AlIn3P4 in P-43m, neutral In-on-P antisite, 32-atom cell, from the pure elements / r²SCAN (remark: doubtful) / formation energy: 3.3 eV
GeSi₂N₄ in Imma, No. 74, neutral Va_N (next to 2 Ge and 2 Si), 28-site supercell, all Δμ = 0 relative to the elemental phases / GGA-PBEsol / formation energy: 4.0 eV
ordered SrHf₀.₅Ti₀.₅O₃ in I4/m, No. 87, neutral Ti_Sr, 30-site supercell, all Δμ = 0 relative to the elemental phases / AM05 (remark: doubtful: it includes the strain energy of another functional's geometry) / formation energy: 3.6 eV
BiSb₃Se₃Te₃, neutral Va_Se (next to 2 Bi and 4 Sb) in a sheet, 20-site supercell, all Δμ = 0 relative to the elemental phases / r2SCAN+D4 (remark: doubtful: it includes the strain energy of another functional's geometry) / formation energy: 2.0 eV
TiO2 in P6222, neutral O interstitial, 27-atom cell, O-rich / GGA-PBEsol / formation energy: 0.9 eV
β-ThCl₄, neutral Va_Cl, 30-atom host supercell, Cl-rich regime / DFT-LDA (remark: doubtful: it includes the strain energy of another functional's geometry) / formation energy: 3.9 eV
HfSn2GeO8 in Imm2, neutral O vacancy (site 2 of 4), 36-atom cell, from the pure elements / GGA-PBE / formation energy: 4.0 eV
In₃Ga₄As₇ in Cm, No. 8, neutral Va_As (site 1 of 7), 42-site supercell, all Δμ = 0 relative to the elemental phases / MACE-MPA-0+D3(BJ) (machine-learned potential) / formation energy: 1.5 eV